Simulation summary

According to r²SCAN, the (101) surface of Cu2FeSnS4 (space group I-42m) (ending in half a plane of Sn over S) has a Δz of surface Sn (positive away from the slab center) of -0.60 Å.

At the HSE level, the O_i defect in norsethite barium magnesium carbonate (space group R-3c, No. 167) (remark: further charges may be stable) shows a transition level (0/-2) above Ev of 2.61 eV and a transition level (0/-2) below Ec of 3.67 eV.